Within PBEsol on HSE06 geometries, Cr substituting for Al in w-AlN (charge 0, spin 3/2, about Cs symmetry, nucleus: Al with 4 N at 1.89 to 1.90 Å, 3.11 Å from the atom with the most spin, mean of 2 alike) is found to have a quadrupole coupling constant CQ(²⁷Al) of 2.03 MHz and a local spin population from Voronoi analysis of 0.011 electrons.